DFT results

crystal & symmetry & theory & energy relative to the Imma ordering [meV/atom] \\
\hline
MgO2Sn & P42mc, no. 105 & PBE & 14.11 \\
CNNb2 & Fd-3m, no. 227 & SevenNet-0 (machine-learned potential) & -4.953 \\